compound, symmetry, theory, result
Tl2WI2Cl4, C2/m, hybrid DFT (HSE06), calculated smallest direct gap 1.35 eV
K2NpHfO6, Fm-3m, r2SCAN+U, energy above hull (E_hull) 7 meV per atom; calculated density 6.83 g cm⁻³